Within HSE06-D3(BJ)//r²SCAN+rVV10, the reaction O-H* + acetone → O-(acetone·H)* on a-HfO₂ (6.7 OH/nm²) (1.19 nm² cell) (remark: not checked against measurements; includes a surface proton's move; one patch of a glass that a learned potential made) is found to have a ΔE, separated reactants → adsorbed products of -0.59 eV.